First-principles data

Ra4TeSeF4 (Cmmm, #65) / optB88-vdW / CBM effective mass 0.24 m0
La2Pd3NiAl2 (P3m1, #156) / PET-OMat-S (machine-learned potential) / formation enthalpy -0.8 eV atom⁻¹
Nb3TiMo4 (P4/mmm) / r2SCAN / atomic volume 16 Å³/atom
Li3AgCl4 (R3m, #160), +2% biaxial strain in the (0001) plane / BLYP / E(ε) − E(0) 1.982 meV atom⁻¹ / mean biaxial stress (tension positive) 0.642 GPa